DFT results

When Al0.125Ga0.875As/AlAs0.6875P0.3125 on GaAs(110) is calculated with HSE06 + SOC, the conduction-band edge of AlAs₀.₆₈₇₅P₀.₃₁₂₅ above that of Al₀.₁₂₅Ga₀.₈₇₅As is -0.0756 eV, the valence-band edge of Al₀.₁₂₅Ga₀.₈₇₅As above that of AlAs₀.₆₈₇₅P₀.₃₁₂₅ is 0.618 eV, the calculated band gap Eg of Al₀.₁₂₅Ga₀.₈₇₅As is 1.44 eV and the calculated band gap Eg of AlAs₀.₆₈₇₅P₀.₃₁₂₅ is 1.98 eV. When In0.875Al0.125As0.375P0.625/In0.8125Ga0.1875As0.5P0.5 on InP(001) is calculated with HSE06 + SOC, the conduction-band edge of In₀.₈₁₂₅Ga₀.₁₈₇₅As₀.₅P₀.₅ above that of In₀.₈₇₅Al₀.₁₂₅As₀.₃₇₅P₀.₆₂₅ is -0.167 eV, the valence-band edge of In₀.₈₇₅Al₀.₁₂₅As₀.₃₇₅P₀.₆₂₅ above that of In₀.₈₁₂₅Ga₀.₁₈₇₅As₀.₅P₀.₅ is -0.116 eV, the calculated band gap Eg of In₀.₈₇₅Al₀.₁₂₅As₀.₃₇₅P₀.₆₂₅ is 1.22 eV and the calculated band gap Eg of In₀.₈₁₂₅Ga₀.₁₈₇₅As₀.₅P₀.₅ is 0.938 eV. When the InAlAs (In fraction 0.6875)/InAlAs (In fraction 0.5625) heterojunction, strained to GaSb (001) is calculated with HSE06 + SOC, the conduction-band edge of In₀.₅₆₂₅Al₀.₄₃₇₅As above that of In₀.₆₈₇₅Al₀.₃₁₂₅As is 0.155 eV, the valence-band edge of In₀.₆₈₇₅Al₀.₃₁₂₅As above that of In₀.₅₆₂₅Al₀.₄₃₇₅As is 0.0285 eV, the calculated band gap Eg of In₀.₆₈₇₅Al₀.₃₁₂₅As is 0.704 eV and the calculated band gap Eg of In₀.₅₆₂₅Al₀.₄₃₇₅As is 0.887 eV. We ran a dielectric-dependent hybrid + SOC on the β-AlGaO₃/β-(Al₀.₁₂₅Ga₀.₈₇₅)₂O₃ heterojunction, strained to β-AlGaO₃ (010) and found that its conduction-band edge of β-(Al0.125Ga0.875)2O3 above that of β-AlGaO3 is -0.890 eV, its calculated band gap Eg of β-AlGaO₃ is 6.41 eV and its calculated band gap Eg of β-(Al0.125Ga0.875)2O3 is 5.47 eV. When the InP/In₀.₈₇₅Al₀.₁₂₅As₀.₃₁₂₅P₀.₆₈₇₅ heterojunction, strained to InP (001) is calculated with HSE06 + SOC, the conduction-band edge of In₀.₈₇₅Al₀.₁₂₅As₀.₃₁₂₅P₀.₆₈₇₅ above that of InP is 0.0215 eV, the valence-band edge of InP above that of In₀.₈₇₅Al₀.₁₂₅As₀.₃₁₂₅P₀.₆₈₇₅ is -0.118 eV, the calculated band gap Eg of InP is 1.38 eV and the calculated band gap Eg of In₀.₈₇₅Al₀.₁₂₅As₀.₃₁₂₅P₀.₆₈₇₅ is 1.29 eV. We ran a dielectric-dependent hybrid + SOC on the β-(Al0.375Ga0.625)2O3/β-Al0.75In0.25GaO3 heterojunction, strained to β-(Al0.375Ga0.625)2O3 (−201) and found that its conduction-band edge of β-Al0.75In0.25GaO3 above that of β-(Al0.375Ga0.625)2O3 is -0.101 eV, its calculated band gap Eg of β-(Al0.375Ga0.625)2O3 is 5.95 eV and its calculated band gap Eg of β-Al₀.₇₅In₀.₂₅GaO₃ is 5.62 eV. We ran HSE06 + SOC on In0.0625Al0.9375As/AlAs0.25Sb0.75 on InP(001) and found that its conduction-band edge of AlAs₀.₂₅Sb₀.₇₅ above that of In₀.₀₆₂₅Al₀.₉₃₇₅As is 0.232 eV, its valence-band edge of In₀.₀₆₂₅Al₀.₉₃₇₅As above that of AlAs₀.₂₅Sb₀.₇₅ is -0.628 eV, its calculated band gap Eg of In₀.₀₆₂₅Al₀.₉₃₇₅As is 1.66 eV and its calculated band gap Eg of AlAs₀.₂₅Sb₀.₇₅ is 1.26 eV. When the InGaN (In fraction 0.125)/AlGaN (Al fraction 0.375) heterojunction, strained to In₀.₃₁₂₅Al₀.₆₈₇₅N (0001) is calculated with HSE06 + SOC, the conduction-band edge of Al₀.₃₇₅Ga₀.₆₂₅N above that of In₀.₁₂₅Ga₀.₈₇₅N is 0.704 eV, the calculated band gap Eg of In₀.₁₂₅Ga₀.₈₇₅N is 2.67 eV and the calculated band gap Eg of Al₀.₃₇₅Ga₀.₆₂₅N is 3.57 eV.